Within LAK, hexagonal NbSi2 (r2SCAN-relaxed structure) is found to have a (ρ₀λ)_a, constant mean free path of 20.0 ×10⁻¹⁶ Ω m², a (ρ₀λ)_c, constant mean free path of 20.5 ×10⁻¹⁶ Ω m² and a ρ·λ (constant-MFP model, with ρ taken as 3/Tr σ) of 20.2 ×10⁻¹⁶ Ω m². Heusler ScPd2Ga (r2SCAN-relaxed structure) was studied in DFT-HSE06 (remark: the lattice has imaginary phonons at 295 K in one or more functionals), where its resistivity–mean free path product, constant-λ approximation equals 9.42 ×10⁻¹⁶ Ω m². Within DFT-r2SCAN, NiAs-type NiBi (remark: not checked against measurements) is found to have a (ρ₀λ)_a, constant mean free path of 8.43 ×10⁻¹⁶ Ω m², a (ρ₀λ)_c, constant mean free path of 10.6 ×10⁻¹⁶ Ω m² and a product of bulk resistivity and electron mean free path, averaged over current directions, with constant mean free path of 9.04 ×10⁻¹⁶ Ω m². Within LAK, CaNiGa2 [Cmcm] (r2SCAN structure, axes a < c < b) is found to have a (ρ₀λ)_a, constant mean free path of 12.0 ×10⁻¹⁶ Ω m², a ρλ along the b axis at constant λ of 18.9 ×10⁻¹⁶ Ω m², a (ρ₀λ)_c, constant mean free path of 10.0 ×10⁻¹⁶ Ω m² and a ρ·λ (constant-MFP model, with ρ taken as 3/Tr σ) of 12.7 ×10⁻¹⁶ Ω m². Within r2SCAN+SOC, tetragonal Hf2Pd [I4/mmm] (r2SCAN-relaxed structure) is found to have a (ρ₀λ)_a, constant mean free path of 12.1 ×10⁻¹⁶ Ω m², a (ρ₀λ)_c, constant mean free path of 12.7 ×10⁻¹⁶ Ω m² and a ρ·λ (constant-MFP model, with ρ taken as 3/Tr σ) of 12.3 ×10⁻¹⁶ Ω m². Within DFT-HSE06, orthorhombic KAu4Sn6 [Fddd] (crystal structure from r²SCAN, cell edges a, b, c in order of increasing length) is found to have a (ρ₀λ)_a, constant mean free path of 22.2 ×10⁻¹⁶ Ω m², a ρλ along the b axis at constant λ of 18.5 ×10⁻¹⁶ Ω m², a (ρ₀λ)_c, constant mean free path of 61.3 ×10⁻¹⁶ Ω m² and a ρ·λ (constant-MFP model, with ρ taken as 3/Tr σ) of 26.0 ×10⁻¹⁶ Ω m². Within LAK, pyrite-type PdSb2 (r2SCAN-relaxed structure) is found to have a resistivity–mean free path product, constant-λ approximation of 31.7 ×10⁻¹⁶ Ω m². cubic CsHgBr3 [Pm-3m] (r2SCAN-relaxed structure) was studied in DFT-PBEsol (remark: without dispersion, so weakly bound layers or chains may lie too far apart), where its resistivity–mean free path product, constant-λ approximation equals 85.9 ×10⁻¹⁶ Ω m². orthorhombic K2SrIn7 [Cmcm] (crystal structure from r²SCAN, cell edges a, b, c in order of increasing length) was studied in r2SCAN+SOC, where its (ρ₀λ)_a, constant mean free path equals 35.6 ×10⁻¹⁶ Ω m², its ρλ along the b axis at constant λ equals 47.9 ×10⁻¹⁶ Ω m², its (ρ₀λ)_c, constant mean free path equals 59.0 ×10⁻¹⁶ Ω m² and its ρ·λ (constant-MFP model, with ρ taken as 3/Tr σ) equals 45.5 ×10⁻¹⁶ Ω m². Ir4Si5 [P21/m] (r2SCAN structure, axes b < a < c) was studied in r2SCAN+SOC, where its ρ·λ (constant-MFP model, with ρ taken as 3/Tr σ) equals 29.2 ×10⁻¹⁶ Ω m². Ba5Ga5Sn [P-6m2] (r2SCAN structure) was studied in r2SCAN+SOC, where its (ρ₀λ)_a, constant mean free path equals 36.3 ×10⁻¹⁶ Ω m², its (ρ₀λ)_c, constant mean free path equals 44.2 ×10⁻¹⁶ Ω m² and its ρ·λ (constant-MFP model, with ρ taken as 3/Tr σ) equals 38.6 ×10⁻¹⁶ Ω m². Within DFT-r2SCAN, tetragonal Pt5ZnP [P4/mmm] (r2SCAN-relaxed structure) is found to have a (ρ₀λ)_a, constant mean free path of 15.0 ×10⁻¹⁶ Ω m², a (ρ₀λ)_c, constant mean free path of 14.4 ×10⁻¹⁶ Ω m² and a ρ·λ (constant-MFP model, with ρ taken as 3/Tr σ) of 14.8 ×10⁻¹⁶ Ω m².